Simulation summary

Calculations on TlCeCdBr6 (P-31c) with r²SCAN+U yield a Ce atomic magnetic moment μ(Ce) of 1.01 μB.